{"formula": "lanthanum rhodium silver antimonide (La2Rh4AgSb3)", "sg": "#115", "case": "substitutional Sr on the La site, 1 out of 8", "xc": "DFT (r2SCAN)", "density of states N(E) averaged over approximately E_F ± 0.4 eV [states/eV per atom]": 0.585}
{"formula": "Zr6CoSi2", "sg": "P31m", "case": "Zn substituting for Co, 1 in 6", "xc": "DFT (r2SCAN)", "density of states N(E) averaged over approximately E_F ± 0.4 eV [states/eV per atom]": 0.972}
{"formula": "Ta5MoN6", "sg": "P-6", "xc": "hybrid DFT (HSE06)", "density of states N(E) averaged over approximately E_F ± 0.4 eV [states/eV per atom]": 0.225}
{"formula": "titanium selenide (Ti2Se3)", "sg": "#11", "case": "neutral Ti interstitial, calculated in a cell of 30 atoms", "xc": "AM05", "density of states N(E) averaged over approximately E_F ± 0.4 eV [states/eV per atom]": 0.773}